Simulation summary

InP, Cd-for-In substitution (Cd_In), -1 charge state, excluding phonon scattering by free carriers by HSE06 (partly with r²SCAN force constants) + T-matrix and Boltzmann transport (remark: the same calculation in r2SCAN missed its lab check on dopants that give free carriers; the defect's scattering is probably a little low) -> threshold defect concentration (lowering the lattice thermal conductivity at 300 K by 10%) 2e+19 cm⁻³, threshold defect concentration (lowering the lattice thermal conductivity at 300 K by 50%) 3.5e+20 cm⁻³
alpha-Al2O3, Mn-for-Al substitution (Mn_Al), orientation-averaged, defect charge -1, spin moment 5 μB, neglecting scattering by free electrons and holes by PBEsol (partly with r²SCAN force constants) + T-matrix and Boltzmann transport (remark: the same calculation in r2SCAN missed its lab check on dopants that give free carriers; the defect's scattering is probably a little low; leaves out scattering by the defect's spin or reorientation) -> threshold defect concentration (lowering the lattice thermal conductivity at 300 K by 10%) 4.2e+19 cm⁻³, threshold defect concentration (lowering the lattice thermal conductivity at 300 K by 50%) 8.7e+20 cm⁻³
Ge, C interstitial (C_i), charge state +1, 1 unpaired electron, free-carrier scattering neglected by HSE06 (partly with r²SCAN force constants) + T-matrix and Boltzmann transport (remark: the same calculation in r2SCAN missed its lab check on dopants that give free carriers; leaves out scattering by the defect's spin or reorientation; rough, as its electronic state depends on the k-points) -> threshold defect concentration (lowering the lattice thermal conductivity at 300 K by 10%) 8e+18 cm⁻³, threshold defect concentration (lowering the lattice thermal conductivity at 300 K by 50%) 1.5e+20 cm⁻³
wurtzite GaN [P63mc], Cu on Ga's site, charge -1, 1 unpaired electron, no free-carrier scattering, averaged over directions by HSE06 (partly with r²SCAN force constants) + T-matrix and Boltzmann transport (remark: the same calculation in r2SCAN missed its lab check on dopants that give free carriers; the defect's scattering is probably a little low; leaves out scattering by the defect's spin or reorientation) -> threshold defect concentration (lowering the lattice thermal conductivity at 300 K by 10%) 2.2e+18 cm⁻³, threshold defect concentration (lowering the lattice thermal conductivity at 300 K by 50%) 3.6e+19 cm⁻³
4H-SiC, O-for-C substitution (O_C), 4H, hex. C site, net charge +2, excl. free-carrier scattering, orientation avg. by PBEsol (partly with r²SCAN force constants) + T-matrix and Boltzmann transport (remark: the same calculation in r2SCAN missed its lab check on dopants that give free carriers; the defect's scattering is probably a little low) -> threshold defect concentration (lowering the lattice thermal conductivity at 300 K by 10%) 8.4e+18 cm⁻³, threshold defect concentration (lowering the lattice thermal conductivity at 300 K by 50%) 1.6e+20 cm⁻³
Si, Mn at a substitutional site (Mn_Si), charge state 0, 3 unpaired spins by HSE06 (partly with r²SCAN force constants) + T-matrix and Boltzmann transport (remark: the same calculation in r2SCAN missed its lab check; leaves out scattering by the defect's spin or reorientation; rough, as its electronic state depends on the k-points) -> threshold defect concentration (lowering the lattice thermal conductivity at 300 K by 10%) 6.8e+17 cm⁻³, threshold defect concentration (lowering the lattice thermal conductivity at 300 K by 50%) 2.1e+19 cm⁻³
β-Ga2O3, P-for-Ga substitution (P_Ga), tetrahedrally coordinated Ga site, q = +2, without scattering by free carriers, orientation-averaged by r²SCAN + T-matrix and Boltzmann transport (remark: this method missed its lab check on dopants that give free carriers; the defect's scattering is probably a little low) -> threshold defect concentration (lowering the lattice thermal conductivity at 300 K by 10%) 5.2e+19 cm⁻³, threshold defect concentration (lowering the lattice thermal conductivity at 300 K by 50%) 9.2e+20 cm⁻³
zinc-blende GaAs [F-43m], Hf on Ga's site, charge +1, no free-carrier scattering by r²SCAN + T-matrix and Boltzmann transport (remark: this method missed its lab check on dopants that give free carriers; the defect's scattering is probably a little low) -> threshold defect concentration (lowering the lattice thermal conductivity at 300 K by 10%) 6e+18 cm⁻³, threshold defect concentration (lowering the lattice thermal conductivity at 300 K by 50%) 1.1e+20 cm⁻³